rhombohedral KSr$_{2}$O$_{6}$I (R-3)
functional: r2SCAN meta-GGA
remark: without LO-TO splitting
top zone-centre optical mode: 714 1/cm

orthorhombic TiFe (Cmmm), lattice fixed to that of MnFe
functional: MACE-MPA-0 (machine-learned potential)
remark: without LO-TO splitting
top zone-centre optical mode: 390 1/cm

Li4OCl2 (I4/mmm)
functional: r2SCAN+D3(BJ)-ATM
remark: without LO-TO splitting
top zone-centre optical mode: 623 1/cm

rhombohedral PbRuF$_{6}$ (R-3), lattice fixed to that of PbMnF$_{6}$
functional: DFT (PBEsol)
remark: without LO-TO splitting
top zone-centre optical mode: 590 1/cm

tetragonal AgLiHgSiTe$_{4}$ (I-4)
functional: HSE06 hybrid DFT
remark: without LO-TO splitting
top zone-centre optical mode: 372 1/cm

K2LiP (R3m)
functional: PET-OMat-S (machine-learned potential)
remark: doubtful: it relaxed to a cell whose proportions differ from the given one's by over 8%; without LO-TO splitting
top zone-centre optical mode: 301 1/cm

rhombohedral Cu$_{2}$SnCl$_{6}$ (R3)
functional: PET-OMAD-S+D3(BJ) (machine-learned potential)
remark: without LO-TO splitting
top zone-centre optical mode: 305 1/cm

rhombohedral MgPb$_{3}$Se$_{3}$Te (R3m)
functional: DFT-LDA
remark: without LO-TO splitting
top zone-centre optical mode: 294 1/cm

V3SnN (Pm-3m)
functional: HSE06 hybrid DFT
remark: without LO-TO splitting
top zone-centre optical mode: 648 1/cm

CuAu2Zn (P4/mmm)
functional: DFT (PBEsol)
remark: without LO-TO splitting
top zone-centre optical mode: 185 1/cm

inverse perovskite Sr$_{3}$SnO, uniaxial strain ∥ [001]: -0.8%
functional: optPBE-vdW
remark: without LO-TO splitting
top zone-centre optical mode: 261 1/cm

AlB2-type HfB$_{2}$, uniaxial strain ∥ [1-100]: +2%
functional: HSE06 hybrid DFT
remark: without LO-TO splitting
top zone-centre optical mode: 826 1/cm

NbZr2Zn3 (P4/mmm)
functional: DFT (PBEsol)
remark: without LO-TO splitting
top zone-centre optical mode: 211 1/cm

AlB2-type ScZn$_{2}$
functional: MACE-MPA-0 (machine-learned potential)
remark: without LO-TO splitting
top zone-centre optical mode: 198 1/cm

trigonal SrMg$_{2}$As$_{2}$ (P-3m1), uniaxial strain ∥ [0001]: +1.5%
functional: DFT (PBEsol)
remark: without LO-TO splitting
top zone-centre optical mode: 267 1/cm

rhombohedral ordered HgSe$_{0.4}$Te$_{0.6}$ (R3m), lattice fixed to that of Cd$_{5}$Se$_{2}$Te$_{3}$
functional: r2SCAN meta-GGA
remark: without LO-TO splitting
top zone-centre optical mode: 170 1/cm

tetragonal ZrGa$_{2}$Ge (P4/mmm)
functional: DFT-LDA
remark: without LO-TO splitting
top zone-centre optical mode: 222 1/cm

CaAuP (P63/mmc)
functional: DFT (PBEsol)
remark: without LO-TO splitting
top zone-centre optical mode: 255 1/cm

tetragonal AgInI$_{4}$ (I-4), P = 3 GPa
functional: DFT (PBEsol)
remark: without LO-TO splitting
top zone-centre optical mode: 186 1/cm

stannite-type Cu$_{2}$ZnSiTe$_{4}$
functional: r2SCAN meta-GGA
remark: without LO-TO splitting
top zone-centre optical mode: 347 1/cm

monoclinic Ba$_{2}$ReH$_{7}$ (Cm)
functional: r2SCAN meta-GGA
remark: without LO-TO splitting
top zone-centre optical mode: 2009 1/cm

cubic MgSiF$_{6}$ (Fm-3m)
functional: DFT (PBEsol)
remark: without LO-TO splitting
top zone-centre optical mode: 720 1/cm

L12 Ni$_{3}$Si
functional: DFT (PBEsol)
remark: without LO-TO splitting
top zone-centre optical mode: 337 1/cm

ScZr4Mg (Cmmm)
functional: DFT (PBEsol)
remark: without LO-TO splitting
top zone-centre optical mode: 263 1/cm